First-principles data

Within HSE06 with spin–orbit coupling, Cu3PSe3S (Cm) is found to have a σ/τ (undoped, 600 K) of 9.6e-05 ×10¹⁸ per Ω m s and a σ/τ (undoped, 900 K) of 0.0074 ×10¹⁸ per Ω m s.

Within r²SCAN with spin–orbit coupling, orthorhombic MgSrSi (Pnma, No. 62) (remark: The undoped crystal's own electrons and holes change the coefficient by 10 μV/K or more up to 10¹⁸ per cm³ at 300 K, up to 10¹⁹ at 600 K and up to 10²⁰ at 900 K, and the second set's often at heavier doping and lower temperature too. Those values, of which some even have their sign reversed, hang on the gap, and on giving electrons and holes the same relaxation time. r2SCAN usually makes a gap too narrow. HSE06 gives these bands a gap of 0.35 eV) is found to have a conductivity-to-relaxation-time ratio (undoped, c direction, 300 K) of 0.011 ×10¹⁸ per Ω m s, a conductivity-to-relaxation-time ratio (undoped, c direction, 600 K) of 0.34 ×10¹⁸ per Ω m s and a conductivity-to-relaxation-time ratio (undoped, c direction, 900 K) of 1.6 ×10¹⁸ per Ω m s.

CaBe2As2 (P-3m1) was studied in r²SCAN with spin–orbit coupling (remark: The undoped crystal's own electrons and holes change the coefficient by 10 μV/K or more up to 10¹⁸ per cm³ at 900 K, and the second set's often at heavier doping and lower temperature too. Those values hang on the gap, and on giving electrons and holes the same relaxation time. r2SCAN usually makes a gap too narrow. HSE06 gives these bands a gap of 1.14 eV), where its ratio of a-axis electrical conductivity to relaxation time at 600 K without doping equals 0.0026 ×10¹⁸ per Ω m s, its ratio of a-axis electrical conductivity to relaxation time at 900 K without doping equals 0.077 ×10¹⁸ per Ω m s, its conductivity-to-relaxation-time ratio (undoped, c direction, 600 K) equals 0.00075 ×10¹⁸ per Ω m s and its conductivity-to-relaxation-time ratio (undoped, c direction, 900 K) equals 0.023 ×10¹⁸ per Ω m s.

monoclinic Ru₂SbAs₃ (Pm, No. 6) was studied in HSE06 with spin–orbit coupling, where its smallest principal value of intrinsic σ/τ at 300 K equals 6.2e-06 ×10¹⁸ per Ω m s, its smallest principal value of intrinsic σ/τ at 600 K equals 0.012 ×10¹⁸ per Ω m s and its smallest principal value of intrinsic σ/τ at 900 K equals 0.20 ×10¹⁸ per Ω m s.

GaSe2 (P1) was studied in r²SCAN with spin–orbit coupling (remark: The undoped crystal's own electrons and holes change the coefficient by 10 μV/K or more up to 10¹⁸ per cm³ at 900 K, and the second set's often at heavier doping and lower temperature too. Those values hang on the gap, and on giving electrons and holes the same relaxation time. r2SCAN usually makes a gap too narrow. HSE06 gives these bands a gap of 1.57 eV), where its σ/τ (undoped, 600 K) equals 0.00045 ×10¹⁸ per Ω m s and its σ/τ (undoped, 900 K) equals 0.025 ×10¹⁸ per Ω m s.

Within r²SCAN with spin–orbit coupling, monoclinic InMg₂CuSe₄ (Cm, No. 8) (remark: The undoped crystal's own electrons and holes change the coefficient by 10 μV/K or more up to 10¹⁸ per cm³ at 300 K, up to 10¹⁹ at 600 K and up to 10²⁰ at 900 K, and the second set's often at heavier doping and lower temperature too. Those values, of which some even have their sign reversed, hang on the gap, and on giving electrons and holes the same relaxation time. r2SCAN usually makes a gap too narrow. HSE06 gives these bands a gap of 1.02 eV) is found to have a σ/τ (undoped, 300 K) of 0.016 ×10¹⁸ per Ω m s, a σ/τ (undoped, 600 K) of 0.46 ×10¹⁸ per Ω m s and a σ/τ (undoped, 900 K) of 1.6 ×10¹⁸ per Ω m s.

orthorhombic PtOF₂ (Pca2₁, No. 29) was studied in r²SCAN with spin–orbit coupling (remark: The undoped crystal's own electrons and holes change the coefficient by 10 μV/K or more up to 10¹⁸ per cm³ at 600 K and up to 10²⁰ at 900 K, and the second set's often at heavier doping and lower temperature too. Those values, of which some even have their sign reversed, hang on the gap, and on giving electrons and holes the same relaxation time. r2SCAN usually makes a gap too narrow. HSE06 gives these bands a gap of 2.24 eV; The holes are so heavy that they may hop rather than move in bands, which the calculation assumes), where its σ/τ (undoped, 600 K) equals 0.0023 ×10¹⁸ per Ω m s and its σ/τ (undoped, 900 K) equals 0.060 ×10¹⁸ per Ω m s.

Within HSE06 with spin–orbit coupling, Cd2Sn2AsP3 (C2) is found to have a σ/τ (undoped, 600 K) of 0.00018 ×10¹⁸ per Ω m s and a σ/τ (undoped, 900 K) of 0.0093 ×10¹⁸ per Ω m s.

Within r²SCAN with spin–orbit coupling, Ge (P43212) (remark: The undoped crystal's own electrons and holes change the coefficient by 10 μV/K or more up to 10¹⁸ per cm³ at 600 K and up to 10¹⁹ at 900 K, and the second set's often at heavier doping and lower temperature too. Those values hang on the gap, and on giving electrons and holes the same relaxation time. r2SCAN usually makes a gap too narrow. HSE06 gives these bands a gap of 0.93 eV) is found to have a σ/τ (undoped, 600 K) of 0.014 ×10¹⁸ per Ω m s and a σ/τ (undoped, 900 K) of 0.25 ×10¹⁸ per Ω m s.

tetragonal MoRh₂O₆ (P4₂/mnm, No. 136) was studied in r²SCAN with spin–orbit coupling (remark: The undoped crystal's own electrons and holes change the coefficient by 10 μV/K or more up to 10²¹ per cm³ at 300 K, up to 10²¹ at 600 K and up to 10²¹ at 900 K, and the second set's often at heavier doping and lower temperature too. Those values, of which some even have their sign reversed, hang on the overlap, and on giving electrons and holes the same relaxation time. r2SCAN can close a real gap. HSE06 gives these bands a gap of 0.63 eV), where its σ/τ (undoped, 300 K) equals 27 ×10¹⁸ per Ω m s, its σ/τ (undoped, 600 K) equals 34 ×10¹⁸ per Ω m s and its σ/τ (undoped, 900 K) equals 43 ×10¹⁸ per Ω m s.

Within r²SCAN with spin–orbit coupling, hexagonal SnCdYb (P-62m, No. 189) (remark: The undoped crystal's own electrons and holes change the coefficient by 10 μV/K or more up to 10²¹ per cm³ at 300 K, up to 10²¹ at 600 K and up to 10²¹ at 900 K, and the second set's often at heavier doping and lower temperature too. Those values, of which some even have their sign reversed, hang on the overlap, and on giving electrons and holes the same relaxation time. r2SCAN can close a real gap) is found to have a ratio of a-axis electrical conductivity to relaxation time at 300 K without doping of 16 ×10¹⁸ per Ω m s, a ratio of a-axis electrical conductivity to relaxation time at 600 K without doping of 53 ×10¹⁸ per Ω m s, a ratio of a-axis electrical conductivity to relaxation time at 900 K without doping of 85 ×10¹⁸ per Ω m s, a conductivity-to-relaxation-time ratio (undoped, c direction, 300 K) of 26 ×10¹⁸ per Ω m s, a conductivity-to-relaxation-time ratio (undoped, c direction, 600 K) of 74 ×10¹⁸ per Ω m s and a conductivity-to-relaxation-time ratio (undoped, c direction, 900 K) of 120 ×10¹⁸ per Ω m s.

monoclinic ZnCu₂SiTeSe₃ (Cm, No. 8) was studied in r²SCAN with spin–orbit coupling (remark: The undoped crystal's own electrons and holes change the coefficient by 10 μV/K or more up to 10¹⁸ per cm³ at 600 K and up to 10¹⁹ at 900 K, and the second set's often at heavier doping and lower temperature too. Those values, of which some even have their sign reversed, hang on the gap, and on giving electrons and holes the same relaxation time. r2SCAN usually makes a gap too narrow. HSE06 gives these bands a gap of 1.27 eV), where its largest principal value of the undoped σ/τ tensor at 600 K equals 0.011 ×10¹⁸ per Ω m s, its largest principal value of the undoped σ/τ tensor at 900 K equals 0.18 ×10¹⁸ per Ω m s, its intrinsic conductivity per relaxation time σ/τ at 600 K along the second most conductive axis equals 0.0068 ×10¹⁸ per Ω m s, its intrinsic conductivity per relaxation time σ/τ at 900 K along the second most conductive axis equals 0.11 ×10¹⁸ per Ω m s, its smallest principal value of intrinsic σ/τ at 600 K equals 0.0056 ×10¹⁸ per Ω m s and its smallest principal value of intrinsic σ/τ at 900 K equals 0.090 ×10¹⁸ per Ω m s.

hexagonal Al₃Ir (P6₃/mmc, No. 194) was studied in r²SCAN with spin–orbit coupling (remark: The undoped crystal's own electrons and holes change the coefficient by 10 μV/K or more up to 10²¹ per cm³ at 300 K, up to 10²¹ at 600 K and up to 10²¹ at 900 K, and the second set's often at heavier doping and lower temperature too. Those values, of which some even have their sign reversed, hang on the overlap, and on giving electrons and holes the same relaxation time. HSE06 gives these bands no gap), where its ratio of a-axis electrical conductivity to relaxation time at 300 K without doping equals 200 ×10¹⁸ per Ω m s, its ratio of a-axis electrical conductivity to relaxation time at 600 K without doping equals 200 ×10¹⁸ per Ω m s, its ratio of a-axis electrical conductivity to relaxation time at 900 K without doping equals 200 ×10¹⁸ per Ω m s, its conductivity-to-relaxation-time ratio (undoped, c direction, 300 K) equals 250 ×10¹⁸ per Ω m s, its conductivity-to-relaxation-time ratio (undoped, c direction, 600 K) equals 250 ×10¹⁸ per Ω m s and its conductivity-to-relaxation-time ratio (undoped, c direction, 900 K) equals 240 ×10¹⁸ per Ω m s.

Within HSE06 with spin–orbit coupling, monoclinic InBiS₃ (P2₁/m, No. 11) is found to have a σ/τ (undoped, 900 K) of 0.0020 ×10¹⁸ per Ω m s.

hexagonal SnAuY (P6₃mc, No. 186) was studied in r²SCAN with spin–orbit coupling (remark: The undoped crystal's own electrons and holes change the coefficient by 10 μV/K or more up to 10²⁰ per cm³ at 300 K, up to 10²⁰ at 600 K and up to 10²⁰ at 900 K, and the second set's often at heavier doping and lower temperature too. Those values, of which some even have their sign reversed, hang on the overlap, and on giving electrons and holes the same relaxation time. r2SCAN can close a real gap. HSE06 gives these bands no gap), where its ratio of a-axis electrical conductivity to relaxation time at 300 K without doping equals 55 ×10¹⁸ per Ω m s, its ratio of a-axis electrical conductivity to relaxation time at 600 K without doping equals 58 ×10¹⁸ per Ω m s, its ratio of a-axis electrical conductivity to relaxation time at 900 K without doping equals 62 ×10¹⁸ per Ω m s, its conductivity-to-relaxation-time ratio (undoped, c direction, 300 K) equals 19 ×10¹⁸ per Ω m s, its conductivity-to-relaxation-time ratio (undoped, c direction, 600 K) equals 21 ×10¹⁸ per Ω m s and its conductivity-to-relaxation-time ratio (undoped, c direction, 900 K) equals 24 ×10¹⁸ per Ω m s.

Within r²SCAN with spin–orbit coupling, α-SnS (Pnma, No. 62) (remark: The undoped crystal's own electrons and holes change the coefficient by 10 μV/K or more up to 10¹⁸ per cm³ at 900 K, and the second set's often at heavier doping and lower temperature too. Those values hang on the gap, and on giving electrons and holes the same relaxation time. r2SCAN usually makes a gap too narrow. HSE06 gives these bands a gap of 1.17 eV) is found to have a ratio of a-axis electrical conductivity to relaxation time at 600 K without doping of 0.00024 ×10¹⁸ per Ω m s, a ratio of a-axis electrical conductivity to relaxation time at 900 K without doping of 0.014 ×10¹⁸ per Ω m s, an undoped electrical conductivity over relaxation time along the b axis at 600 K of 0.00074 ×10¹⁸ per Ω m s, an undoped electrical conductivity over relaxation time along the b axis at 900 K of 0.031 ×10¹⁸ per Ω m s, a conductivity-to-relaxation-time ratio (undoped, c direction, 600 K) of 0.00055 ×10¹⁸ per Ω m s and a conductivity-to-relaxation-time ratio (undoped, c direction, 900 K) of 0.023 ×10¹⁸ per Ω m s.